Simulation summary

At the DFT (PBE) level, orthorhombic Ta2O5 [#59] shows an energy relative to the Pmm2 structure of -43.75 meV/atom.

According to MACE-MPA-0 (machine-learned potential), orthorhombic Nb2O5 [#55] has an energy relative to the Pmm2 structure of 20.21 meV/atom.

According to WC, rhombohedral Sn2ZrTiO6 [#160] (remark: doubtful: it includes the strain energy of another functional's geometry) has an energy relative to the Pmm2 structure of -15.99 meV/atom.

According to DFT (PBEsol), tetragonal Pb2ZrTiO6 [#99] has an energy relative to the Pmm2 structure of -9.18 meV/atom.

According to rSCAN, tetragonal TiNbN2 [#123] (remark: doubtful: it includes the strain energy of another functional's geometry) has an energy relative to the Pmm2 structure of -90.92 meV/atom.

At the SevenNet-l3i5+D3(BJ) (machine-learned potential) level, orthorhombic BaSrZr2O6 [#65] shows an energy relative to the Pmm2 structure of -5.87 meV/atom.

At the AM05 level, rhombohedral CoFe [#166] (remark: doubtful: it includes the strain energy of another functional's geometry) shows an energy relative to the Pmm2 structure of 60.45 meV/atom.

At the LAK level, rhombohedral Ge2ZrTiO6 [#160] (remark: doubtful: it includes the strain energy of another functional's geometry) shows an energy relative to the Pmm2 structure of -143.4 meV/atom.

According to DFT (PBEsol), tetragonal K2TaNbS6 [#123] (remark: doubtful: it includes the strain energy of another functional's geometry) has an energy relative to the Pmm2 structure of -18.79 meV/atom.

According to DFT (PBEsol), Sr2ZrTiO6 [I4/m] has an energy relative to the Pmm2 structure of -30.82 meV/atom.

At the MACE-MPA-0 (machine-learned potential) level, orthorhombic Ta2S5 [#59] (remark: doubtful: it relaxed to a cell whose proportions differ from the given one's by over 8%) shows an energy relative to the Pmm2 structure of -90.61 meV/atom.

At the revTPSS level, Sr2ZrSnO6 [Fm-3m] (remark: doubtful: it includes the strain energy of another functional's geometry) shows an energy relative to the Pmm2 structure of -16.75 meV/atom.

At the rVV10 level, cubic Pb2SnTiS6 [#225] shows an energy relative to the Pmm2 structure of 189.8 meV/atom.

According to PW91, orthorhombic ordered FeS0.25Te0.75 [#38] (remark: doubtful: it includes the strain energy of another functional's geometry) has an energy relative to the Pmm2 structure of 4.04 meV/atom.

At the DFT (r2SCAN) level, Pb2ZrSnO6 [P4mm] (remark: doubtful: it includes the strain energy of another functional's geometry) shows an energy relative to the Pmm2 structure of -5.80 meV/atom.

At the DFT (PBE) level, rhombohedral Pb2HfTiO6 [#160] (remark: doubtful: it includes the strain energy of another functional's geometry) shows an energy relative to the Pmm2 structure of 6.07 meV/atom.

According to MACE-MPA-0 (machine-learned potential), hexagonal MoRe3 [#194] has an energy relative to the Pmm2 structure of -6.84 meV/atom.